## a shorted capacitor of tetragonal (P4mm) PbTiO3 (001) between Pt(001) electrodes, 17 cation planes thick, ending in PbO, fcc Pt strained to fit the film, single domain, with Ba in place of all the outermost cations at its top interface
r2SCAN+rVV10 results
remark: not checked against measurements; carriers spilled into the film in r2SCAN+rVV10, so barriers and fields reflect a pinned band edge, not the interface; an interface reacted; such voltages were far off in lab checks, mostly with the wrong sign
built-in voltage Vbi (top minus bottom electron barrier, D = 0): -0.40 V

## P4mm BaTiO3(001) slab between two RuO2-terminated SrRuO3(001) electrodes held at the same potential, 17 cation planes thick, ending in BaO, cubic perovskite SrRuO3 strained to fit the film, abrupt single-domain model, with Sr in place of all the outermost cations at its top interface
TASK on r2SCAN+rVV10 geometries results
remark: not checked against measurements; sensitive to spin; such voltages were far off in lab checks, mostly with the wrong sign
built-in voltage Vbi (top minus bottom electron barrier, D = 0): 0.07 V

## a shorted capacitor of wurtzite Al0.67Sc0.33N (0001) between Al(111) electrodes, 8 cation planes thick, ordered alloy with zigzag chains of the rarer cation, fcc Al strained to fit the film, abrupt single-domain model, with 1/3 H added for each outermost cation at its top interface
RPBE on r2SCAN+rVV10 geometries results
remark: not checked against measurements; an electrode reconstructed; such voltages were far off in lab checks, mostly with the wrong sign
built-in voltage Vbi (top minus bottom electron barrier, D = 0): -0.04 V

## shorted FeCAP made of (001)-oriented Pca21 Hf0.5Zr0.5O2 and Mo(110) electrodes, 8 cation planes thick, ordered alloy, bcc Mo strained to fit the film, single domain, polarization counted from cubic fluorite, with Si in place of all the outermost cations at its top interface
LDA on r2SCAN+rVV10 geometries results
remark: not checked against measurements; an interface reacted; such voltages were far off in lab checks, mostly with the wrong sign
built-in voltage Vbi (top minus bottom electron barrier, D = 0): -0.31 V

## shorted FeCAP made of (001)-oriented Pca21 Hf0.5Zr0.5O2 and W(110) electrodes, 8 cation planes thick, ordered alloy, bcc W strained to fit the film, abrupt single-domain model, polarization counted from cubic fluorite, with 1/2 O added and 1/2 H added for each outermost cation at its top interface
r2SCAN+rVV10 results
remark: not checked against measurements; such voltages were far off in lab checks, mostly with the wrong sign
built-in voltage Vbi (top minus bottom electron barrier, D = 0): -0.06 V

## shorted FeCAP made of (111)-oriented Pca21 Hf0.5Zr0.5O2 and Ru(0001) electrodes, 6 cation planes thick, ordered alloy, hcp Ru strained to fit the film, abrupt single-domain model, polarization counted from cubic fluorite, with Al in place of all the outermost cations and 1/2 O removed for each outermost cation at its top interface
r2SCAN+rVV10 results
remark: not checked against measurements; such voltages were far off in lab checks, mostly with the wrong sign
built-in voltage Vbi (top minus bottom electron barrier, D = 0): -0.01 V

## a shorted capacitor of wurtzite Al0.67Sc0.33N (0001) between Pt(111) electrodes, 8 cation planes thick, ordered alloy with zigzag chains of the rarer cation, fcc Pt strained to fit the film, abrupt single-domain model, with 2/3 N added for each outermost cation at its top interface
TASK on r2SCAN+rVV10 geometries results
remark: not checked against measurements; an electrode reconstructed; such voltages were far off in lab checks, mostly with the wrong sign
built-in voltage Vbi (top minus bottom electron barrier, D = 0): 0.31 V

## short-circuited capacitor of tetragonal P4mm PbTiO3(001) with Rh-terminated RhAl(001) electrodes, 16 cation planes thick, ending in TiO2 below and PbO above, CsCl-type RhAl strained to fit the film, abrupt single-domain model
PBEsol on r2SCAN+rVV10 geometries results
remark: not checked against measurements; the electrode is strained by up to 7.8%; carriers spilled into the film in r2SCAN+rVV10, so barriers and fields reflect a pinned band edge, not the interface; such voltages were far off in lab checks, mostly with the wrong sign
built-in voltage Vbi (top minus bottom electron barrier, D = 0): 0.46 V